First-principles data

[r2SCAN+rVV10] Cs3AlBi2 in P21/c: κL along the highest-κ direction at room temperature (r2SCAN, BTE) = 0.19 W/m-K
[r2SCAN+rVV10] tetragonal Hg2CdZnSe4 in I-42m, No. 121, temperature: 300: κL along the highest-κ direction at room temperature (r2SCAN, BTE) = 0.81 W/m-K, isotopically pure average lattice thermal conductivity at room temperature (r2SCAN, BTE) = 0.71 W/m-K, four-phonon contribution to the total scattering rate of heat-carrying phonons at room temperature (dispersion-corrected r2SCAN) = 44 %, κ-weighted median phonon MFP (r2SCAN, BTE, 300 K) = 5.7 nm, r2SCAN-BTE κl ∥ a at room temperature = 0.81 W/m-K, component of the lattice thermal conductivity tensor along b at room temperature (DFT-r2SCAN, BTE) = 0.81 W/m-K
[r2SCAN+rVV10] PbCdSiS4 in Ama2: κL along the highest-κ direction at room temperature (r2SCAN, BTE) = 0.69 W/m-K
[DFT (r2SCAN)] K4MgP14 in P1, temperature: 300: κL along the highest-κ direction at room temperature (r2SCAN, BTE) = 0.38 W/m-K, isotopically pure average lattice thermal conductivity at room temperature (r2SCAN, BTE) = 0.31 W/m-K, four-phonon (4ph) share of scattering among the phonons responsible for heat transport at room temperature from the Peierls–Boltzmann equation in r2SCAN = 18.4 %, κ-weighted median phonon MFP (r2SCAN, BTE, 300 K) = 8.0 nm, r2SCAN-BTE κl ∥ a at room temperature = 0.34 W/m-K, component of the lattice thermal conductivity tensor along b at room temperature (DFT-r2SCAN, BTE) = 0.32 W/m-K
[DFT (r2SCAN)] Cs5GeSb2As in Pnma, temperature: 300: κL along the highest-κ direction at room temperature (r2SCAN, BTE) = 0.35 W/m-K, isotopically pure average lattice thermal conductivity at room temperature (r2SCAN, BTE) = 0.27 W/m-K, four-phonon (4ph) share of scattering among the phonons responsible for heat transport at room temperature from the Peierls–Boltzmann equation in r2SCAN = 13.4 %, κ-weighted median phonon MFP (r2SCAN, BTE, 300 K) = 8.1 nm, r2SCAN-BTE κl ∥ a at room temperature = 0.23 W/m-K, component of the lattice thermal conductivity tensor along b at room temperature (DFT-r2SCAN, BTE) = 0.35 W/m-K
[r2SCAN+rVV10] ScSiTe3 in R-3, temperature: 300: κL along the highest-κ direction at room temperature (r2SCAN, BTE) = 6.50 W/m-K, isotopically pure average lattice thermal conductivity at room temperature (r2SCAN, BTE) = 4.83 W/m-K, four-phonon (4ph) share of scattering among the phonons responsible for heat transport at room temperature from the Peierls–Boltzmann equation in r2SCAN = 5.7 %, κ-weighted median phonon MFP (r2SCAN, BTE, 300 K) = 61.9 nm, r2SCAN-BTE κl ∥ a at room temperature = 6.50 W/m-K, component of the lattice thermal conductivity tensor along b at room temperature (DFT-r2SCAN, BTE) = 6.50 W/m-K
[DFT (r2SCAN)] cubic CdIr2Se4 in Fd-3m, No. 227, temperature: 300: κL along the highest-κ direction at room temperature (r2SCAN, BTE) = 15.24 W/m-K, isotopically pure average lattice thermal conductivity at room temperature (r2SCAN, BTE) = 15.63 W/m-K, four-phonon (4ph) share of scattering among the phonons responsible for heat transport at room temperature from the Peierls–Boltzmann equation in r2SCAN = 6.3 %, κ-weighted median phonon MFP (r2SCAN, BTE, 300 K) = 169.3 nm, r2SCAN-BTE κl ∥ a at room temperature = 15.24 W/m-K, component of the lattice thermal conductivity tensor along b at room temperature (DFT-r2SCAN, BTE) = 15.24 W/m-K
[DFT (r2SCAN)] MgCd2ZnO4 in Imma: κL along the highest-κ direction at room temperature (r2SCAN, BTE) = 5.26 W/m-K
[DFT (r2SCAN)] tetragonal LiHg2InTe4 in I-4, No. 82, temperature: 300: κL along the highest-κ direction at room temperature (r2SCAN, BTE) = 0.74 W/m-K, isotopically pure average lattice thermal conductivity at room temperature (r2SCAN, BTE) = 0.71 W/m-K, four-phonon (4ph) share of scattering among the phonons responsible for heat transport at room temperature from the Peierls–Boltzmann equation in r2SCAN = 35.0 %, κ-weighted median phonon MFP (r2SCAN, BTE, 300 K) = 53.1 nm, r2SCAN-BTE κl ∥ a at room temperature = 0.74 W/m-K, component of the lattice thermal conductivity tensor along b at room temperature (DFT-r2SCAN, BTE) = 0.74 W/m-K
[DFT (r2SCAN)] Pb4Al6O12Te in I-43m, temperature: 300: κL along the highest-κ direction at room temperature (r2SCAN, BTE) = 1.35 W/m-K, isotopically pure average lattice thermal conductivity at room temperature (r2SCAN, BTE) = 1.37 W/m-K, four-phonon (4ph) share of scattering among the phonons responsible for heat transport at room temperature from the Peierls–Boltzmann equation in r2SCAN = 18.8 %, κ-weighted median phonon MFP (r2SCAN, BTE, 300 K) = 1.8 nm, r2SCAN-BTE κl ∥ a at room temperature = 1.35 W/m-K, component of the lattice thermal conductivity tensor along b at room temperature (DFT-r2SCAN, BTE) = 1.35 W/m-K
[r2SCAN+rVV10] ZnBeSe2 in P-4m2, temperature: 300, grain: 20: κL along the highest-κ direction at room temperature (r2SCAN, BTE) = 25.59 W/m-K, isotopically pure average lattice thermal conductivity at room temperature (r2SCAN, BTE) = 26.07 W/m-K, four-phonon (4ph) share of scattering among the phonons responsible for heat transport at room temperature from the Peierls–Boltzmann equation in r2SCAN = 10.0 %, κ-weighted median phonon MFP (r2SCAN, BTE, 300 K) = 112.9 nm, r2SCAN-BTE κl ∥ a at room temperature = 25.59 W/m-K, component of the lattice thermal conductivity tensor along b at room temperature (DFT-r2SCAN, BTE) = 25.59 W/m-K
[DFT (r2SCAN)] orthorhombic BeGeN2 in Pmc21, No. 26: κL along the highest-κ direction at room temperature (r2SCAN, BTE) = 127.39 W/m-K
[DFT (r2SCAN)] orthorhombic Zr4O5N2 in Fmm2, No. 42, temperature: 300: κL along the highest-κ direction at room temperature (r2SCAN, BTE) = 4.50 W/m-K, isotopically pure average lattice thermal conductivity at room temperature (r2SCAN, BTE) = 4.31 W/m-K, four-phonon (4ph) share of scattering among the phonons responsible for heat transport at room temperature from the Peierls–Boltzmann equation in r2SCAN = 12.0 %, κ-weighted median phonon MFP (r2SCAN, BTE, 300 K) = 78.4 nm, r2SCAN-BTE κl ∥ a at room temperature = 4.37 W/m-K, component of the lattice thermal conductivity tensor along b at room temperature (DFT-r2SCAN, BTE) = 4.50 W/m-K
[r2SCAN+rVV10] cubic magnesium polonide in F-43m, No. 216: κL along the highest-κ direction at room temperature (r2SCAN, BTE) = 8.27 W/m-K
[r2SCAN+rVV10] orthorhombic CaNiCo2O6 in Cmcm, No. 63: κL along the highest-κ direction at room temperature (r2SCAN, BTE) = 51.83 W/m-K
[r2SCAN+rVV10] orthorhombic magnesium orthostannate in Cmmm, No. 65, temperature: 300: κL along the highest-κ direction at room temperature (r2SCAN, BTE) = 13.44 W/m-K, isotopically pure average lattice thermal conductivity at room temperature (r2SCAN, BTE) = 8.34 W/m-K, four-phonon (4ph) share of scattering among the phonons responsible for heat transport at room temperature from the Peierls–Boltzmann equation in r2SCAN = 8.6 %, κ-weighted median phonon MFP (r2SCAN, BTE, 300 K) = 14.7 nm, r2SCAN-BTE κl ∥ a at room temperature = 5.93 W/m-K, component of the lattice thermal conductivity tensor along b at room temperature (DFT-r2SCAN, BTE) = 5.17 W/m-K
[DFT (r2SCAN)] triclinic CuIn4Se6 in P1, No. 1, temperature: 300: κL along the highest-κ direction at room temperature (r2SCAN, BTE) = 0.87 W/m-K, isotopically pure average lattice thermal conductivity at room temperature (r2SCAN, BTE) = 0.78 W/m-K, four-phonon (4ph) share of scattering among the phonons responsible for heat transport at room temperature from the Peierls–Boltzmann equation in r2SCAN = 15.6 %, κ-weighted median phonon MFP (r2SCAN, BTE, 300 K) = 78.7 nm, r2SCAN-BTE κl ∥ a at room temperature = 0.79 W/m-K, component of the lattice thermal conductivity tensor along b at room temperature (DFT-r2SCAN, BTE) = 0.86 W/m-K
[DFT (r2SCAN)] Ti2Fe4GaAs in P4/mmm, temperature: 300: κL along the highest-κ direction at room temperature (r2SCAN, BTE) = 34.01 W/m-K, isotopically pure average lattice thermal conductivity at room temperature (r2SCAN, BTE) = 36.62 W/m-K, four-phonon (4ph) share of scattering among the phonons responsible for heat transport at room temperature from the Peierls–Boltzmann equation in r2SCAN = 10.5 %, κ-weighted median phonon MFP (r2SCAN, BTE, 300 K) = 34.0 nm, r2SCAN-BTE κl ∥ a at room temperature = 34.01 W/m-K, component of the lattice thermal conductivity tensor along b at room temperature (DFT-r2SCAN, BTE) = 34.01 W/m-K
[DFT (r2SCAN)] AcHO in F-43m, temperature: 300: κL along the highest-κ direction at room temperature (r2SCAN, BTE) = 22.64 W/m-K, isotopically pure average lattice thermal conductivity at room temperature (r2SCAN, BTE) = 22.64 W/m-K, four-phonon (4ph) share of scattering among the phonons responsible for heat transport at room temperature from the Peierls–Boltzmann equation in r2SCAN = 6.1 %, κ-weighted median phonon MFP (r2SCAN, BTE, 300 K) = 264.3 nm, r2SCAN-BTE κl ∥ a at room temperature = 22.64 W/m-K, component of the lattice thermal conductivity tensor along b at room temperature (DFT-r2SCAN, BTE) = 22.64 W/m-K
[r2SCAN+rVV10] tetragonal MgBeC in P4/nmm, No. 129, temperature: 300: κL along the highest-κ direction at room temperature (r2SCAN, BTE) = 15.12 W/m-K, isotopically pure average lattice thermal conductivity at room temperature (r2SCAN, BTE) = 14.28 W/m-K, four-phonon (4ph) share of scattering among the phonons responsible for heat transport at room temperature from the Peierls–Boltzmann equation in r2SCAN = 4.0 %, κ-weighted median phonon MFP (r2SCAN, BTE, 300 K) = 12.1 nm, r2SCAN-BTE κl ∥ a at room temperature = 15.12 W/m-K, component of the lattice thermal conductivity tensor along b at room temperature (DFT-r2SCAN, BTE) = 15.12 W/m-K
[DFT (r2SCAN)] tetragonal Ti2CoCuSn2 in P-4m2, No. 115, temperature: 300: κL along the highest-κ direction at room temperature (r2SCAN, BTE) = 12.93 W/m-K, isotopically pure average lattice thermal conductivity at room temperature (r2SCAN, BTE) = 12.42 W/m-K, four-phonon (4ph) share of scattering among the phonons responsible for heat transport at room temperature from the Peierls–Boltzmann equation in r2SCAN = 3.0 %, κ-weighted median phonon MFP (r2SCAN, BTE, 300 K) = 75.8 nm, r2SCAN-BTE κl ∥ a at room temperature = 12.93 W/m-K, component of the lattice thermal conductivity tensor along b at room temperature (DFT-r2SCAN, BTE) = 12.93 W/m-K
[r2SCAN+rVV10] orthorhombic Cs3VTe3S in Pnma, No. 62, temperature: 300: κL along the highest-κ direction at room temperature (r2SCAN, BTE) = 0.29 W/m-K, isotopically pure average lattice thermal conductivity at room temperature (r2SCAN, BTE) = 0.29 W/m-K, four-phonon (4ph) share of scattering among the phonons responsible for heat transport at room temperature from the Peierls–Boltzmann equation in r2SCAN = 13.0 %, κ-weighted median phonon MFP (r2SCAN, BTE, 300 K) = 13.0 nm, r2SCAN-BTE κl ∥ a at room temperature = 0.29 W/m-K, component of the lattice thermal conductivity tensor along b at room temperature (DFT-r2SCAN, BTE) = 0.29 W/m-K
[r2SCAN+rVV10] tetragonal Zn2GeTe4 in I-4, No. 82, temperature: 300: κL along the highest-κ direction at room temperature (r2SCAN, BTE) = 5.66 W/m-K, isotopically pure average lattice thermal conductivity at room temperature (r2SCAN, BTE) = 5.17 W/m-K, four-phonon (4ph) share of scattering among the phonons responsible for heat transport at room temperature from the Peierls–Boltzmann equation in r2SCAN = 8.5 %, κ-weighted median phonon MFP (r2SCAN, BTE, 300 K) = 60.8 nm, r2SCAN-BTE κl ∥ a at room temperature = 5.66 W/m-K, component of the lattice thermal conductivity tensor along b at room temperature (DFT-r2SCAN, BTE) = 5.66 W/m-K
[DFT (r2SCAN)] CsIO3 in Pmn21, temperature: 300: κL along the highest-κ direction at room temperature (r2SCAN, BTE) = 1.00 W/m-K, isotopically pure average lattice thermal conductivity at room temperature (r2SCAN, BTE) = 0.93 W/m-K, four-phonon (4ph) share of scattering among the phonons responsible for heat transport at room temperature from the Peierls–Boltzmann equation in r2SCAN = 16.0 %, κ-weighted median phonon MFP (r2SCAN, BTE, 300 K) = 6.9 nm, r2SCAN-BTE κl ∥ a at room temperature = 1.00 W/m-K, component of the lattice thermal conductivity tensor along b at room temperature (DFT-r2SCAN, BTE) = 0.94 W/m-K